Simulation summary

[DFT (PBEsol)] SrLaZr2O6 (I-42m, No. 121), on the lattice of SrLaTi2O6: calculated E_g = 0.0 eV
[DD-PBE0+SOC] sulfur trioxide (P2_1/c, No. 14): calculated E_g = 10.1 eV